compound	symmetry	system	method	remark	result	experiment
orthorhombic RuTi3(100)	Immm, orthorhombic	9.2 Å film	r²SCAN	-	electronic density of states near the Fermi level (within about 0.2 eV) 1.253 states/eV per atom	-
tetragonal Al4NiSi2Y2(001)	I4/mmm, tetragonal	9.5 Å film	GGA-PBEsol	-	WF 2.79 eV	-
orthorhombic Ge6MoZr2	C222, orthorhombic	neutral Mo on the Zr site (MoZr), 36-atom cell	r²SCAN	-	electronic density of states near the Fermi level (within about 0.4 eV) 0.329 states/eV per atom	-
orthorhombic NbTe5	Cmcm, orthorhombic	neutral Te vacancy (VTe) (6-fold site), 36-atom cell	HSE06+D3(BJ)	-	electronic density of states near the Fermi level (within about 0.4 eV) 0.256 states/eV per atom	-
Mg2ZnS2Se	Cmc21	-	HSE06	-	volume per atom 22.9 Å³ per atom	-
weberite O7Sb2Sr2	-	N at the O position (NO) (site 2 of 3), 1 in 28	SOGGA11	-	cell spin magnetic moment 1 μB; largest atomic spin magnetic moment 0.573 μB	-
L12 Al3Ti	Pm-3m, cubic	Ni at the Ti position (NiTi), 11.1% Ni	GGA-PBEsol	-	electronic density of states near the Fermi level (within about 0.4 eV) 0.485 states/eV per atom	-
tetragonal La4PdRh(101)	P4/mcc, tetragonal	9.5 Å film	r²SCAN	-	average nearest-neighbor distance 2.795 Å; geometric slab thickness excluding atomic radii 8.433 Å; shortest interatomic distance d_min 2.497 Å	-
Na2TlFeO4	P2/m	-	GGA-PBEsol	-	largest atomic spin magnetic moment 3.753 μB	-
rhombohedral B47CMg24	R32, rhombohedral	-	vdW-DF2	-	electronic density of states near the Fermi level (within about 0.4 eV) 0.214 states/eV per atom	-
hexagonal GeNbRu	P-6m2, hexagonal	-	GGA-PBEsol	-	elastic stiffness c13 100.2 GPa; elastic stiffness c33 391.6 GPa; elastic stiffness c44 69.66 GPa; VRH Poisson's ratio 0.320; aggregate compressional wave velocity VP 6.001 km/s; polycrystalline shear wave velocity 3.089 km/s	-
Cs2MnSnTe4	Fddd	(001) surface, 6.3 Å film	GGA-PBEsol	-	largest atomic spin magnetic moment 4.239 μB	-
CaRuCuSi2	-	(100) film, about 8 Å thick, with Mg for the outermost Ca	BLYP	-	WF 3.88 eV	-
hexagonal HfPo(11-20)	P6_3/mmc, hexagonal	9.3 Å film	r²SCAN	-	average nearest-neighbor distance 2.894 Å; geometric slab thickness excluding atomic radii 8.139 Å; shortest interatomic distance d_min 2.780 Å	-
hexagonal AlGdNi	P-62m, hexagonal	Lu at the Gd position (LuGd), 1 in 9	HSE06	-	electronic density of states near the Fermi level (within about 0.4 eV) 0.525 states/eV per atom; spin polarization ratio near the Fermi energy 3.97 %; cell spin magnetic moment 58.71 μB; largest atomic spin magnetic moment 7.160 μB	-
NiMoO4	Cmcm	(110) surface, 9.4 Å film	GGA-PBEsol	-	computed band gap 0.00 eV	bulk NiMoO4 (C2/m): band gap = 2.2 eV
triclinic Au3GeSb(100)	P-1, triclinic	8.5 Å film	HSEsol	-	electronic density of states near the Fermi level (within about 0.2 eV) 0.279 states/eV per atom	-
tetragonal AlMg2NaSe4(100)	I-42m, tetragonal	15.7 Å film	GGA-PBEsol	-	EA 4.17 eV	-
cubic Hf6PtSn	Pm-3, cubic	Fe at the Pt position (FePt), 1 in 4	r²SCAN	doubtful	electronic density of states near the Fermi level (within about 0.4 eV) 0.955 states/eV per atom; cell spin magnetic moment 0.618 μB; largest atomic spin magnetic moment 2.872 μB	-
Cr2Ti3NbN6	P3m1	neutral O interstitial, 48-atom cell	HSE06	-	electronic density of states near the Fermi level (within about 0.4 eV) 0.230 states/eV per atom; spin polarization ratio near the Fermi energy -9.42 %; cell spin magnetic moment 20.49 μB; largest atomic spin magnetic moment 2.529 μB	-
cubic V2W	Fd-3m, cubic	neutral W vacancy (Vac_W), 24-atom cell, W-rich	HSE06	doubtful: it includes the strain energy of another functional's geometry	formation enthalpy 6.55 eV	-
cubic Ce4Rh12Si	Im-3m, cubic	neutral Rh vacancy (VRh) (12-fold site), 34-atom cell	HSEsol	-	electronic density of states near the Fermi level (within about 0.4 eV) 0.646 states/eV per atom	-
monoclinic Cu2S5Sr2U(010)	C2/m, monoclinic	5.9 Å film	HSE06	-	computed band gap 1.11 eV	-
trigonal S6Sn3Te2Ti	P3m1, trigonal	neutral S vacancy (VS) (site 5 of 6), 36-atom cell	SOGGA	-	electronic density of states near the Fermi level (within about 0.4 eV) 0.299 states/eV per atom	-